First-principles data

We ran PBEsol on a slab model of the (001) surface of AlCuCo2 (around 8 Å in thickness, indices relative to the ordered structure's axes, outermost Al exchanged for In) and found that its mean distance to the closest neighbouring atom is 2.430 Å, its vertical height h between the lowest and highest atoms is 7.737 Å and its minimum distance d_min from a substitution site to any atom in the rest of the slab is 2.592 Å.
Experimentally, bulk MgCl2 (R-3m) has a band gap of 9.2 eV. We ran LDA on a two-dimensional structure of beta-MgCl2 (P-3m1) (3-layer-thick film) and found that its computed electronic band gap is 5.24 eV.
When Zn5MgS3Te3 (P31m) is calculated with PBEsol, the computed electronic band gap is 0.18 eV.
When VTa2C3 (Immm) is calculated with PET-MAD-S 1.6 (machine-learned potential), the B0 is 250 GPa.
Experimentally, Ga0.6In0.4As (alloy, F-43m) has a band gap of 0.9 eV (polycrystal, direct, n-type, extrapolated to 0 K, optical absorption). We ran LDA on the (11-20) surface of In2Ga3As5 (R3m) (4.1 Å film) and found that its computed electronic band gap is 1.48 eV.
We ran PBE on the point defect Zr_Y in In2ScYN4 (R3m) (1/4 substitution) (remark: doubtful: it includes the strain energy of another functional's geometry) and found that its substitutional energy is 0.10 eV.
We ran PBEsol on a (110) film of InP (about 8 Å thick, with Sb for the outermost P) and found that its conduction band minimum below the vacuum level is 3.73 eV.
When Al3As2P (Cmc21) is calculated with revPBE, the atomic volume is 22.9 Å³ per atom.
We ran r2SCAN+rVV10 on the neutral point defect Va_Ni in D019 Ni3Zr (supercell of 24 atoms) and found that its density of states N(E) averaged over approximately EF ± 0.4 eV is 0.382 states/eV per atom.
We ran PET-OMAD-S (machine-learned potential) on a (1 1 0) slab of chalcopyrite InCuSe2 (I-42d) (slab thickness = 8.2 Å) and found that its surface energy per unit area is 0.37 J/m^2.
We ran PBEsol on a (0 1 0) slab of FeCrB2 (Pmc21) (slab thickness = 8.1 Å) and found that its mean distance to the closest neighbouring atom is 1.918 Å, its geometric slab thickness excluding atomic radii is 6.993 Å and its minimum interatomic distance is 1.681 Å.
When TaNbW2Se8 (Pmm2) is calculated with rev-vdW-DF2, the density of states N(E) averaged over approximately EF ± 0.4 eV is 0.360 states/eV per atom.